Calculated properties

formula, space group, system, theory, remark, result
Mo, No. 229, point defect La_Mo, PBEsol on r2SCAN geometries, not checked against measurements, La defect formation energy (reference: elemental bulk La) 2.73 eV
a-In–Ga–Zn–O with cation ratio In:Ga:Zn = 3:1:1, -, "O atom (bonded to 1 In, 1 Ga and 2 Zn; 2.85 Å from the defect) at interstitial H (charge +1; as a hydroxyl; nearest metals In at 2.4 Å, Zn at 2.5 Å, Zn at 2.6 Å, In at 2.6 Å and In at 2.6 Å)", HSE06 on r2SCAN geometries, "such values missed their lab check; a learned potential made the glass; the sign means little, as η is near 1", ¹⁷O quadrupole coupling constant (C_Q) 1.98 MHz
O diffusion along the Σ9 (111)/(-1-15)[1-10] asymmetric tilt grain boundary in fcc Cu, -, -, r2SCAN meta-GGA, this method missed its lab check, "diffusion activation energy along [11̄0], including any defect formation 0.21 eV; diffusion activation energy along [112̄], including any defect formation 1.54 eV; change in diffusion activation energy from bulk to boundary (direction of lowest activation energy) -0.38 eV; Q_gb − Q_v + E_seg (minimum over directions, E_seg < 0 for segregation) -1.21 eV"
GeO₂(110) (rutile) with a fluorinated surface of 5.6 terminal and 5.6 bridging F per square nanometre, -, "etch step *GeF + *O + HF(g) + HF(g) → *GeF-F + *O-H + HF(g) (HF splitting its H-F bond over GeF and O, with a second HF as the proton's relay), 1.07 nm² slab model", rev-vdW-DF2//r2SCAN+rVV10, not checked against measurements; other bonds change too; sensitive to the slab's thickness, "ΔE (separated reactants → separated products) 1.14 eV; reaction energy ΔE_r (free reactants to adsorbed products, desorption excluded) 0.95 eV; E_des of the gaseous product 0.19 eV"
a-In–Ga–Zn–O with cation ratio In:Ga:Zn = 1:1:2, -, "O atom (neighbours Ga at 1.91 Å (which has 4 O), Zn at 1.94 Å (4 O), Zn at 1.99 Å (3 O), Zn at 2.13 Å (4 O); 2.28 Å from the defect) at an O vacancy (charge +2; the missing O was bonded to 1 Ga and 3 Zn; nearest metals Zn at 2.2 Å, Zn at 2.3 Å, Zn at 2.3 Å, Ga at 2.7 Å and Zn at 3.2 Å), broadening = 1 eV, energy calibrated to expt. ZnO peak", LAK with a full core hole on r2SCAN geometries, such values missed their lab check; a learned potential made the glass, "O K-edge absorption threshold (taken at a cross-section of 0.25 Mb) 532.00 eV; center of gravity of the O K-edge absorption from 528 to 548 eV 538.50 eV; E_peak (O K-edge XAS, peak 1 of 2) 535.4 eV; O K-edge NEXAFS peak energy (2nd peak out of 2) 542.2 eV"
hydrogen interstitial (H_i) in amorphous Sn-Zn oxide with Sn:Zn = 1:2, -, "charge -1, H bonded to an O whose neighbours are Zn at 1.97 Å, Zn at 1.98 Å, Sn at 2.38 Å, next O at 1.46 Å from the H", r2SCAN meta-GGA, a learned potential made the glass; this method's wavenumbers just missed their lab check, "ω(O-H), harmonic stretch 2638 cm⁻¹; d(O–H) 1.019 angstrom; Bader net charge on hydrogen 0.63 e"
gallium replacing one cobalt atom in the outermost layer of the (110) surface of CoSi₂ terminated by cobalt and silicon, -, -, rev-vdW-DF2, -, height of Ga relative to the top atomic plane of the clean surface 0.55 angstrom; Δr(Ga) relative to the lattice site 0.55 angstrom; distance between Ga and the closest Si atom 2.60 angstrom; net charge on gallium (Bader partitioning) 0.05 e; maximal displacement magnitude among host atoms 0.29 angstrom
amorphous Si₃N₄ substrate covered with NH₂ at 4.3 per nm² and NH at 4.3 per nm², -, "etch step (*N)2SiF2 + HF(g) → (*N)SiF3 + *NH (HF breaking the Si-N back bond; once the site has reacted with 1 HF), central Si with r(Si–F) = 1.59, 1.61 Å and r(Si–N) = 1.73, 1.75 Å before reaction, scissile bond 1.73 Å, A_cell = 1.16 nm²", transition-state theory on RPBE//r2SCAN+rVV10, "r2SCAN+rVV10 missed its lab check on barriers; a proton is already shared or passed in the adsorbed state; its edge-sharing tetrahedra may be unusually reactive; one patch of a glass that a learned potential made; one site of one small amorphous model; the surface is metastable, as it has a lower form", log10 of the rate constant in s⁻¹ for passage from the adsorbed state through the TS at 25 °C -12.5; log10 of the rate constant in s⁻¹ for passage from the adsorbed state through the TS at 250 °C -1.5; log10 of the rate constant in s⁻¹ for passage from the adsorbed state through the TS at 600 °C 4.3